Computed values

Task: estimate the DFT (PBEsol) result for TiTaNbAl9 (Cm).
Answer: average distance between Nb and its 12 nearest neighbours 2.816 Å and average distance between Ta and its 12 nearest neighbours 2.817 Å